Computed values

Formula	Functional	Remark	Em of the substitutional Cu–Ru vacancy pair along [1-210] [eV]	Em of the substitutional Cu–Ru vacancy pair along [30-3-2] [eV]
Cu grain-boundary diffusion in the (10-13)[1-210] symmetric tilt GB of HCP Ru	RPBE	the same calculation in r2SCAN missed its lab check	1.13	2.79